Computed values

C16H24Cl2N2O4 (P-1, no. 2) (+2% biaxial strain in the (001) plane, other dimensions held) was studied in vdW-DF2, where its theoretical minimum direct energy gap equals 1.619 eV.
NbNi5 (F-43m, no. 216) (at 3 GPa) was studied in r2SCAN, where its unit cell dimension a equals 6.501 Å, its ρ equals 9.342 g/cc, its average nearest-neighbor distance ⟨dNN⟩ equals 2.423 Å, its smallest first-neighbour distance of niobium equals 2.696 Å, its longest Nb–neighbour distance in the first coordination sphere equals 2.815 Å and its ΔV/V equals -1.238 %.
TaAu3 (P-6m2, no. 187) was studied in r2SCAN, where its Debye temperature from elastic wave velocities equals 173.3 K.
Within MACE-MPA-0 (machine-learned potential), InAlS3 (R3c) (+2% biaxial strain in the (0001) plane) is found to have a strain energy Es of 8.009 meV/atom and an average in-plane normal stress (+ tensile, − compressive) of 3.141 GPa.
K2CO3 (P21/m, no. 11) was studied in HSE06, where its theoretical minimum direct energy gap equals 5.553 eV.
Within SCAN, BaCa2GaO4F (I4/mcm, no. 140) (on the lattice of BaSr2GaO4F) is found to have a theoretical VBM–CBM gap of 4.10 eV.
BaHfSb2O8 (P-3m1, no. 164) was studied in HSE06, where its heat of formation equals -2.14 eV/atom.
ZrPdHg2 (P4/mmm, no. 123) was studied in r2SCAN+SOC, where its electronic density of states near the Fermi level (within about 0.2 eV) equals 0.873 states/eV per atom.